Simulation summary

A freestanding 0.44 nm (100) film of cobalt monosilicide (CoSi) in P2$_{1}$3 (8 atomic layers, both surfaces Co/Si-terminated and cleaved 1.32 Å above the next Co/Si layer) was studied in DFT (r2SCAN) (remark: magnetic here, unlike the bulk, perhaps spuriously; functionals differ widely on its moments), where its largest atomic moment, m$_{max}$ equals 1.32 μB, its minimum local magnetic moment (negative if antiparallel to the largest) equals -0.03 μB and its net magnetic moment per 8-atom cell (sum of atomic moments) equals 3.84 μB.